DFT results

r2SCAN+rVV10 gives the etch step CF4(g) → CF3 (on 1 O) + F (on 1 Sn) (CF4 breaking its C-F bond) on clean rutile SnO<sub>2</sub>(110) surface (A<sub>cell</sub> = 1.29 nm²) (remark: sensitive to the slab's thickness; charges from the smooth valence density) a QTAIM charge of the reacting Sn atom in the transition state of 2.60 e, a QTAIM charge of the reacting O atom in the transition state of -1.19 e, a QTAIM charge of the reacting C atom in the transition state of 2.55 e and a QTAIM charge of the reacting F atom in the transition state of -0.72 e.

r2SCAN+rVV10 predicts that the ligand transfer F* + AlCl2(CH3) → Cl* + AlFCl(CH3), which hands Cl to a top Sn atom (originally bonded to 6 F) on SnF<sub>4</sub>(001) facet (1.65 nm² slab cell) has a q<sub>Bader</sub>(Sn, reacting atom) at the TS of 2.72 e, a q<sub>Bader</sub>(F, reacting atom) at the TS of -0.79 e, a q<sub>Bader</sub>(Al, reacting atom) at the TS of 2.44 e and a q<sub>Bader</sub>(Cl, reacting atom) at the TS of -0.54 e.